Formula; Case; Functional; Result
gaseous IrO3⁺; singlet, cation of: iridium trioxide; ωB97X-D3(BJ); zero-point energy 0.250 eV
gaseous RuH4⁺; doublet, rearranged, cation of: ruthenium tetrahydride; ωB97X-D3(BJ); "zero-point energy 0.822 eV; lowest harmonic wavenumber 385 cm-1; highest harmonic wavenumber 2657 cm-1"